Computed values

diphosphorus triselenide (P2Se3), isolated sheet | HSEsol | electron affinity χ 3.37 eV
InTe, sheet | LAK | electron affinity χ 3.95 eV
molybdenum disulfide (MoS2), isolated sheet, in the unit cell of MoSe2 | GGA-PBE | electron affinity χ 4.93 eV
Cr4S3OBr4, isolated sheet | HSE03 (remark: doubtful: the step to a band edge, which was taken from another method's bands, may not hold here) | electron affinity χ 5.09 eV